Computed values

1. BaIn2Po4 in I422: PBEsol elastic constant C44 15.49 GPa, highest zone-centre vibration of the computed cell 159.8 cm⁻¹, Poisson's ratio (Hill average) 0.263, longitudinal speed of sound in a polycrystal 2.344 km/s, transverse speed of sound in a polycrystal 1.329 km/s, elastic Debye temperature 130.7 K
2. lithium aluminum diselenide (LiAlSe2) in I-42d, (110) surface plane, 10.3 Å film: r2SCAN surface energy 0.55 J/m²
3. CuIn3La in I4mm: PET-OMAD-S (machine-learned potential) formation energy -0.37 eV per atom
4. O6Ra2SbSc in Fm-3m, Sc-site Ti (Ti_Sc), 1 in 4: PBEsol substitution energy 2.30 eV
5. β-plumbic oxide (110) in P42/mnm, 7.1 Å film: GW (G₀W₀@PBEsol) calculated smallest direct gap 1.124 eV
6. La3O6Sc in R3: PBEsol transverse speed of sound in a polycrystal 2.768 km/s, elastic Debye temperature 371.5 K, hole mass (harmonic mean over directions) 1.720 m_e
7. Al2RuSc3 in P4/mmm, Ru-site Ni (Ni_Ru), 1 in 4: HSE06 (remark: doubtful) substitution energy 1.01 eV
8. IrPt in P4/nmm, neutral Pt vacancy defect (Vac_Pt), 32-atom cell: HSE06 density of states within about 0.4 eV of the Fermi level 0.797 states/eV per atom